Calculated properties

According to r²SCAN+U+rVV10, Ba8V7O22 in C2/m (remark: the magnetic order is undecided) has a largest site-resolved magnetic moment of 1.51 μB, a magnetic polarization J of 0.15 T and an energy advantage of parallel spin alignment over the best alternative arrangement of 0.0 meV per magnetic atom.

At the r²SCAN level, CePt₃B in P4mm (remark: the magnetic order is undecided) shows a largest site-resolved magnetic moment of 0.86 μB, a magnetic polarization J of 0.13 T, an abs((N_↑ − N_↓)/(N_↑ + N_↓)) at EF of 65 % and an energy advantage of parallel spin alignment over the best alternative arrangement of 1 meV per magnetic atom.

According to r²SCAN+U, PtCrSbO₆ in P4₂nm has a largest site-resolved magnetic moment of 2.41 μB, a magnetic polarization J of 0.00 T and an energy advantage of parallel spin alignment over the best alternative arrangement of -3 meV per magnetic atom.

At the r²SCAN+U+rVV10 level, Ti₂V₄O₉ in C2/c (remark: the magnetic order is undecided) shows a largest site-resolved magnetic moment of 1.93 μB and a magnetic polarization J of 0.00 T.

At the r²SCAN level, Dy₅Zn₃ in P4/mmm (remark: 4f moments left out; the magnetic order is undecided) shows a largest site-resolved magnetic moment of 0.14 μB, a magnetic polarization J of 0.08 T, an abs((N_↑ − N_↓)/(N_↑ + N_↓)) at EF of 3 % and an energy advantage of parallel spin alignment over the best alternative arrangement of 3 meV per magnetic atom.

At the r²SCAN level, CePt₂Au₃ in Imm2 (remark: the magnetic order is undecided) shows a largest site-resolved magnetic moment of 0.91 μB, a magnetic polarization J of 0.00 T and an abs((N_↑ − N_↓)/(N_↑ + N_↓)) at EF of 0.00 %.

According to r²SCAN+rVV10, GdNb2O6 in P-1 has a largest site-resolved magnetic moment of 6.86 μB and a magnetic polarization J of 0.00 T.

At the r²SCAN level, Ti₃Al₅ in P4/mmm (remark: the magnetic order is undecided) shows a largest site-resolved magnetic moment of 0.30 μB, a magnetic polarization J of 0.00 T, an abs((N_↑ − N_↓)/(N_↑ + N_↓)) at EF of 0.00 % and an energy advantage of parallel spin alignment over the best alternative arrangement of -3.3 meV per magnetic atom.

At the r²SCAN0 level, Ba₂₃Sr₈VO₃₂ in P4/mmm (remark: the magnetic order is undecided) shows a largest site-resolved magnetic moment of 2.43 μB and a magnetic polarization J of 0.03 T.

At the r²SCAN level, Hf₅MnSb₂ in I4/mcm (remark: the magnetic order is undecided) shows a largest site-resolved magnetic moment of 2.62 μB, a magnetic polarization J of 0.13 T, an abs((N_↑ − N_↓)/(N_↑ + N_↓)) at EF of 29 % and an energy advantage of parallel spin alignment over the best alternative arrangement of 2 meV per magnetic atom.

According to r²SCAN, Cd₃₁RuO₁₆Te₁₆ in C2 (remark: the magnetic order is undecided) has a largest site-resolved magnetic moment of 2.02 μB, a magnetic polarization J of 0.00 T and an energy advantage of parallel spin alignment over the best alternative arrangement of -2 meV per magnetic atom.

At the HSE level, LuMoO4 in C2/c shows a largest site-resolved magnetic moment of 0.46 μB, a magnetic polarization J of 0.00 T and an energy advantage of parallel spin alignment over the best alternative arrangement of -4 meV per magnetic atom.